Computed values

| Formula | Symmetry | Method | Bandwidth of hyperbolic dispersion [eV] | Average imaginary part of the interband relative permittivity (800–2500 nm) |
|---|---|---|---|---|
| Ba2LaMg9 intermetallic | R-3m, no. 166 | r2SCAN | 0.00 | 41 |
| Y3NiPt2Zn3 intermetallic | P-62m, no. 189 | r2SCAN | 0.00 | 43 |
| MnNi2Ga2 intermetallic | P-3m1, no. 164 | r2SCAN | 0.00 | 23 |
| YCuAl2 intermetallic | Cmcm, no. 63 | r2SCAN | 0.00 | 26 |
| Cu3GeS2Se2 | Fmm2, no. 42 | r2SCAN | 0.07 | 5.2 |
| Y3PtGa3 intermetallic | C2/m, no. 12 | r2SCAN | 0.00 | 34 |
| Sc2Cu4Be3 intermetallic | Fmmm, no. 69 | r2SCAN | 0.00 | 32 |
| TiMnAl2 intermetallic | P4/mmm, no. 123 | r2SCAN | 0.00 | 31 |
| Ca2Pt3Ge4 (calcium platinum germanide) | Cmce, no. 64 | r2SCAN | 0.00 | 45 |
| BaRhSn intermetallic | P4/nmm, no. 129 | r2SCAN | 0.00 | 16 |
| AsS4Sc4 | I4/m, no. 87 | r2SCAN | 0.00 | 3.6 |
| Pt6CuAl5 intermetallic | Immm, no. 71 | r2SCAN | 0.00 | 37 |
| Ta15Nb | Cmmm | r2SCAN | 0.00 | 7.1 |
| La6In5Al intermetallic | Immm, no. 71 | r2SCAN | 0.00 | 39 |
| Pt5Zn2Al | Pbam | r2SCAN | 0.00 | 47 |
| Ni4Al11 intermetallic | P-1, no. 2 | r2SCAN | 0.00 | 64 |
| Pt8Cu2Sb (platinum copper antimonide) | C2/m, no. 12 | r2SCAN | 0.00 | 68 |
| Zr3IrN (zirconium iridium nitride) | Cmcm, no. 63 | r2SCAN | 0.00 | 36 |
| Br4FPu2 | R-3m, no. 166 | r2SCAN+U | 0.00 | 0.13 |
| Rh2ZnIn2 intermetallic | Immm, no. 71 | r2SCAN | 0.00 | 24 |
| CS2Sc3 | Immm, no. 71 | r2SCAN | 0.18 | 1.1 |
| CaC12 (calcium carbide) | P6/mmm, no. 191 | r2SCAN+rVV10 | 0.33 | 4.5 |
| TiAl5 intermetallic | P6322, no. 182 | r2SCAN | 0.00 | 58 |
| BaIn4Sn2 intermetallic | Cmmm, no. 65 | r2SCAN | 0.00 | 54 |